Calculated properties

r2SCAN with half a core hole predicts that an O atom (neighbours Ga at 1.82 Å (which has 4 O), Zn at 2.00 Å (4 O), In at 2.12 Å (6 O)) in amorphous oxide with a metal composition of In:Ga:Zn = 1:4:1 (defect-free, quenched sample 6, 1 eV broadening, energy scale calibrated to ZnO's measured peak) (remark: such values missed their lab check; a learned potential made the glass) has an O K-edge XAS peak position (5th of 5 peaks) of 545.1 eV.
r2SCAN with half a core hole gives an O atom (neighbours Zn at 1.92 Å (which has 4 O), Zn at 1.95 Å (4 O), In at 2.09 Å (6 O); 3.96 Å from the defect) at an O vacancy (charge 0; the missing O was bonded to 2 In and 2 Zn; nearest metals In at 1.5 Å, Zn at 1.9 Å, In at 2.6 Å, Zn at 3.0 Å and Zn at 3.0 Å) in amorphous In-Zn mixed oxide with a molar In-to-Zn ratio of 1:2 (1 eV broadening, energy scale calibrated to ZnO's measured peak) (remark: such values missed their lab check; a learned potential made the glass) an O K-edge XAS peak position (5th of 5 peaks) of 543.5 eV.